DFT results

Compound	Space group	System	Functional	Remark	Result
purple plague (AuAl2)	Fm-3m	-	DFT-PBE	-	density of states within about 0.4 eV of the Fermi level 0.286 states/eV per atom
ordered NbAs0.5P0.5	P-6m2	-	DFT (r2SCAN)	-	density of states within about 0.2 eV of the Fermi level 0.198 states/eV per atom; mean Fermi velocity 3.429 10⁵ m/s; shear modulus (Hill average) 112.6 GPa; Young's modulus (Hill average) 279.4 GPa; elastic constant C11 259.5 GPa; elastic constant C12 103.2 GPa
rocksalt scandium monoarsenide	-	+2% isotropic strain within the (001) plane	PET-OMAD-S (machine-learned potential)	-	energy relative to the unstrained cell 10.21 meV/atom; mean in-plane stress, positive in tension 3.864 GPa
In2CuNi3	P-6m2	-	DFT-PBE	doubtful: it includes the strain energy of another functional's geometry	formation energy -0.01 eV per atom